DFT-HSE06 predicts that BeCdSnO<sub>4</sub> in I-4, No. 82 has a volume per atom of 14 Å^3/atom.